HSE06+SOC run on InAlP (In content 81.25%)/In0.875Al0.0625Ga0.0625P heterojunction, coherently strained to (001)-oriented InP finished: electron barrier from the first layer into the second = -0.174 eV, hole barrier from the first layer into the second = -0.0458 eV, calculated first layer's gap = 1.68 eV, calculated second layer's gap = 1.46 eV
r²SCAN+rVV10 with HSE06 band edges run on orthorhombic Sb2Se3(100) with an orthorhombic SiS2(010) overlayer finished: valence offset (film less substrate) = -1.50 eV, conduction offset (film less substrate) = 1.03 eV